{"formula": "clean (111) surface of silver", "case": "surface Ag atom (bonded to 9 Ag, and to Zn of the adsorbate; level with the adsorbate-free surface's top heavy atom; one of 3 alike) beside the adsorbed product of the step ZnEt2 → ZnEt* + Et*, surface coverage 0.87 nm⁻²", "xc": "PBEsol ΔSCF on r²SCAN+rVV10 geometries", "remark": "its lab check passed, but had no case like this; the product may have lower forms", "Ag 3d5/2 core-level binding energy relative to EF (calibrated against one experimental peak) [eV]": 368.30, "Ag 3d5/2 BE shift from the substrate signal [eV]": -0.01}